DFT results

| compound | symmetry | system | method | remark | substitution energy [eV] |
|---|---|---|---|---|---|
| Hf4Nb2TiC7 | Imm2 | Ge substituting for C (site 3 of 7), 1 in 14 | TM | doubtful: it includes the strain energy of another functional's geometry | 2.9 |
| Ag2CdSiSe2Te2 | Fmm2 | Bi substituting for Te, 1 in 8 | PET-OMAD-S (machine-learned potential) | - | 0.9 |
| β-magnesium molybdate | - | point defect Pd_Mo (site 2 of 2), substitution level 1/4 | DFT (PBEsol) | - | 10.8 |
| germanium-III | - | point defect Sn_Ge (site 1 of 2), substitution level 1/48 | MACE-MPA-0 (machine-learned potential) | - | 0.3 |
| L12 PtNi₃ | - | point defect Re_Pt, substitution level 1/8 | PET-OMat-S (machine-learned potential) | - | 0.4 |
| half-Heusler ZrNiGe | #216 | point defect P_Ge, substitution level 1/8 | hybrid DFT (HSE06) | doubtful: it includes the strain energy of another functional's geometry | -0.3 |
| BaCoSe2O8 | R-3 | S substituting for O (4-fold site), 1 in 24 | r2SCAN+rVV10 | doubtful: it includes the strain energy of another functional's geometry | 2.6 |
| LuCo2Ge2 | I4/mmm | In substituting for Ge, 1 in 10 | DFT (PBEsol) | - | 1.8 |
| Pt3Al | Pm-3m | Ge substituting for Pt, 1 in 24 | hybrid DFT (HSE06) | doubtful: it includes the strain energy of another functional's geometry | -0.8 |
| magnesium boron nitride | #123 | point defect Sr_Mg (4-fold site), substitution level 1/12 | DFT (r2SCAN) | - | 2.1 |
| MgVO₃ | #63 | point defect Sb_Mg, substitution level 1/6 | hybrid DFT (HSE06) | - | 5.7 |
| Ag₂HgSnSe₂Te₂ | #42 | point defect Bi_Hg, substitution level 1/4 | DFT (r2SCAN) | - | 0.5 |
| Ti₂RuZn | #123 | point defect Ni_Zn, substitution level 1/8 | hybrid DFT (HSE06) | - | 0.1 |
| HfTi5N4 | P-1 | C substituting for N (next to 1 Hf and 5 Ti), 1 in 12 | hybrid DFT (HSE06) | - | 1.4 |
| Se₂Cl | #12 | point defect Sb_Se (3-fold site), substitution level 1/24 | rVV10 | - | -0.6 |
| Ba₂Au₄ZnGa₃ | #21 | point defect Si_Ga (4-fold site), substitution level 1/9 | hybrid DFT (HSE06) | - | 0.2 |
| CoPdP | #129 | point defect Mn_Co, substitution level 1/8 | DFT (r2SCAN) | - | 0.5 |
| Ti3S | Cmcm | Cl substituting for S, 1 in 6 | optB86b-vdW | doubtful: it includes the strain energy of another functional's geometry | 2.3 |
| MgCr2Te4 | I41/amd | Ti substituting for Cr, 1 in 8 | DFT (PBEsol) | - | -1.1 |
| moncheite (platinum ditelluride) | - | point defect Co_Pt, substitution level 1/9 | DFT (r2SCAN) | - | 0.6 |
| Al₈PAs₆Sb | #25 | point defect Sn_P, substitution level 1/4 | TM | doubtful: it includes the strain energy of another functional's geometry | 2.4 |
| A15 Nb3Ge | Pm-3n | V substituting for Ge, 1 in 8 | MS-PBEl | doubtful: it includes the strain energy of another functional's geometry | 0.8 |
| Cd₃Zn₄Te₇ | #1 | point defect As_Te (site 3 of 7), substitution level 1/14 | DFT-LDA | doubtful: it includes the strain energy of another functional's geometry | 1.2 |
| Sc₄C₂SbP | #187 | point defect Bi_Sb, substitution level 1/4 | DFT (PBEsol) | - | 0.3 |